We ran r²SCAN+D3(BJ) on trigonal In1 Se3 Y1 (P3m1) and found that its effective mass of electrons is 0.19 m_e.
When BaAl2Se4 (Ama2) is calculated with LDA, the effective mass of electrons is 0.23 m_e.
We ran mBEEF on rhombohedral Ba2 Bi1 O6 Os1 (R-3) (remark: not the ground state) and found that its effective mass of electrons is 0.54 m_e.
When tetragonal Hg1 Na2 S4 Si1 (I-42m) is calculated with MS2, the effective mass of electrons is 0.27 m_e.
We ran PBEsol on monoclinic Al1 As2 Ga3 Sb2 (C2) and found that its effective mass of electrons is 0.03 m_e.
We ran r²SCAN+D3(BJ)-ATM on Sr3Sc2O5S (P4/mmm) and found that its effective mass of electrons is 0.66 m_e.
When Cu2ZnI2Cl2 (Cmm2) is calculated with GFN1-xTB (tight binding), the effective mass of electrons is 0.29 m_e.
When monoclinic Cu2 Ga1 In1 O4 (C2/m) is calculated with r²SCAN+rVV10, the effective mass of electrons is 0.48 m_e.
When trigonal Ba2 H6 Zn1 (P-3m1) is calculated with WC+SOC, the effective mass of electrons is 0.36 m_e.
When monoclinic Mg3 S2 Se3 Te1 Zn3 (Cm) is calculated with r2SCAN, the effective mass of electrons is 0.19 m_e.
When La4N2Te3 (C2/c) is calculated with r2SCAN, the effective mass of electrons is 0.88 m_e.
We ran r2SCAN on BaSr2CaTa2O9 (P-3m1) and found that its effective mass of electrons is 0.64 m_e.
When rhombohedral Ge2 Mg1 O6 Zn1 (R3) is calculated with PBEsol, the effective mass of electrons is 0.28 m_e.
When rhombohedral Cs1 Li1 S1 (R-3m) is calculated with vdW-DF, the effective mass of electrons is 0.40 m_e.
We ran HSE06 on Li2AcAlSe3S (Cm) and found that its effective mass of electrons is 0.67 m_e.
When monoclinic Br2 Se2 Ti1 (C2/m) is calculated with r²SCAN+D3(BJ) (remark: doubtful), the effective mass of electrons is 1.38 m_e.
When rhombohedral Al2 As1 Ga3 P4 (R3m) is calculated with optB88-vdW, the effective mass of electrons is 0.37 m_e.
We ran TASK on monoclinic Li2 Si1 Te3 (Cc) (remark: doubtful) and found that its effective mass of electrons is 1.32 m_e.
We ran r2SCAN on trigonal As2 Mg1 Zn2 (P-3m1) and found that its effective mass of electrons is 0.18 m_e.
When tetragonal Ag2 Ge1 Mg1 S4 (I-42m) is calculated with r2SCAN, the effective mass of electrons is 0.22 m_e.
When monoclinic Hg1 Mg4 O6 Zn1 (C2/m) is calculated with LDA, the effective mass of electrons is 0.26 m_e.
When trigonal Li2 O3 Te1 (P321) is calculated with r²SCAN+D3(BJ), the effective mass of electrons is 1.31 m_e.
When Al5PAs2Sb2 (R3m) is calculated with rev-vdW-DF2, the effective mass of electrons is 0.14 m_e.
We ran PBEsol on rhombohedral Be1 Cd4 S4 Se1 (R3m) and found that its effective mass of electrons is 0.13 m_e.